1. amorphous In-Zn mixed oxide with a molar In-to-Zn ratio of 1:2, O atom (bonded to 4 Zn; 3.47 Å from the defect) at an O vacancy (charge 0; the missing O was bonded to 3 Zn; nearest metals Zn at 1.5 Å, Zn at 1.7 Å, Zn at 1.7 Å, Zn at 2.9 Å and Zn at 3.2 Å): r²SCAN (remark: not checked against measurements; a learned potential made the glass; with the core hole its sign may differ) initial-state oxygen 1s core-electron binding energy minus its mean value in the film without defects -0.14 eV, initial-state ΔBE(O 1s) vs. the same atom without the defect -0.04 eV